Computed values

Formula & Case & Method & Remark & Energy relative to the wurtzite phase [meV per formula unit] \\
\hline
Ga$_{0.75}$Sc$_{0.25}$N:La (12.5 cat%), layered hexagonal structure with the layers fixed flat & zero stress, one Ga$_{30}$Sc$_{12}$La$_6$N$_{48}$ special quasirandom structure (SQS) & DFT-LDA & not checked against measurements & 209.8 \\
rocksalt-structured AlN with substitutional Er at a cation fraction of 4.17% & zero stress, one Al$_{46}$Er$_2$N$_{48}$ special quasirandom structure (SQS) & GGA-PBEsol & the same calculation in r2SCAN+rVV10 missed its lab check & 231.7 \\
zb-AlN:Ca,Hf with Ca on 4.17% and Hf on 4.17% of cation sites & zero stress, one Al$_{44}$Ca$_2$Hf$_2$N$_{48}$ special quasirandom structure (SQS) & HSE06 on r2SCAN+rVV10 geometries & not checked against measurements & 77.0 \\
zb-AlN:Ga with Ga on 8.33% of cation sites & zero stress, one Al$_{44}$Ga$_4$N$_{48}$ special quasirandom structure (SQS) & GGA-PBEsol & not checked against measurements & 39.6 \\
zb-Al$_{0.83}$Sc$_{0.17}$N:In with In on 16.7% of cation sites & zero stress, one Al$_{32}$Sc$_8$In$_8$N$_{48}$ special quasirandom structure (SQS) & HSE06 on r2SCAN+rVV10 geometries & not checked against measurements & 65.1 \\
zb-AlN:Zn,W with Zn on 6.25% and W on 2.08% of cation sites & zero stress, one Al$_{44}$Zn$_3$WN$_{48}$ special quasirandom structure (SQS) & GGA-PBEsol & not checked against measurements & 25.9 \\
zinc blende GaN with substitutional O on 6.25% of anions, charge-compensated by cation vacancies on 2.08% of the cation sublattice & Ga$_{47}$N$_{45}$O$_3$ supercell, cell shape and volume relaxed to zero stress & HSE06 on r2SCAN+rVV10 geometries & not checked against measurements & 21.4 \\
GaN:Yb (8.33 cat%), layered hexagonal structure with the layers fixed flat & zero stress, one Ga$_{44}$Yb$_4$N$_{48}$ special quasirandom structure (SQS) & DFT-LDA & not checked against measurements & 407.6 \\
zinc blende ZnO with Mg on 33.3% of the cation sites & stress-free, one quasi-random Zn32Mg16O48 cell & r²SCAN & not checked against measurements & 28.8 \\
Ga$_{0.75}$Sc$_{0.25}$N:La (16.7 cat%), layered hexagonal structure with the layers fixed flat & zero stress, one Ga$_{28}$Sc$_{12}$La$_8$N$_{48}$ special quasirandom structure (SQS) & DFT-LDA & not checked against measurements & 194.6 \\